Calculated properties

trigonal NiCoPd (P3m1)
functional: SevenNet-0 (machine-learned potential)
lowest ω_opt(Γ) (< 0 if imaginary): 73.32 1/cm

AcN (P63mc)
functional: r²SCAN
lowest ω_opt(Γ) (< 0 if imaginary): 64.71 1/cm

2H-elemental silver, -2.4% (0001) biaxial strain
functional: EAM (force field)
lowest ω_opt(Γ) (< 0 if imaginary): 73.44 1/cm

rhombohedral Mg4Cd3O7 (R-3m)
functional: SevenNet-l3i5 (machine-learned potential)
lowest ω_opt(Γ) (< 0 if imaginary): 55.27 1/cm

monoclinic Y2Sc2InN5 (Cm)
functional: PET-OMat-S (machine-learned potential)
lowest ω_opt(Γ) (< 0 if imaginary): 109.3 1/cm

orthorhombic Ta2SiGe3 (Amm2)
functional: PET-OMat-S (machine-learned potential)
lowest ω_opt(Γ) (< 0 if imaginary): 91.70 1/cm

tetragonal Ca4Bi2O (I4/mmm)
functional: r²SCAN
lowest ω_opt(Γ) (< 0 if imaginary): 57.23 1/cm

CoPtAl6 (P-6m2)
functional: PET-OMat-S (machine-learned potential)
lowest ω_opt(Γ) (< 0 if imaginary): -74.33 1/cm

monoclinic CdSbS2Br (C2/m), under uniaxial strain of +3% in the [100] direction, other dimensions fixed
functional: PBEsol
lowest ω_opt(Γ) (< 0 if imaginary): 31.31 1/cm
average high-frequency dielectric constant: 8.806
orientationally averaged refractive index in the long-wavelength limit: 2.967

hexagonal Fe2Pb (P63/mmc)
functional: MACE-MPA-0 (machine-learned potential)
lowest ω_opt(Γ) (< 0 if imaginary): -57.71 1/cm

K2WF4Cl2 (P4/mmm)
functional: MACE-MPA-0 (machine-learned potential)
lowest ω_opt(Γ) (< 0 if imaginary): 11.07 1/cm

cubic perovskite CsCdF3 (Pm-3m), +2% biaxial strain in the (001) plane
functional: SevenNet-0 (machine-learned potential)
lowest ω_opt(Γ) (< 0 if imaginary): 65.49 1/cm

Fe2CoPt3Ni2 (Pmmm)
functional: EAM (force field)
lowest ω_opt(Γ) (< 0 if imaginary): 82.43 1/cm

Pd2AgCu (Fm-3m)
functional: EAM (force field)
lowest ω_opt(Γ) (< 0 if imaginary): 138.6 1/cm

tungsten telluride, 2D sheet, biaxially strained in plane by -0.8%
functional: PBE
lowest ω_opt(Γ) (< 0 if imaginary): 119.1 1/cm

orthorhombic GePbCSn (Pmm2)
functional: PET-OMat-S (machine-learned potential)
lowest ω_opt(Γ) (< 0 if imaginary): 56.10 1/cm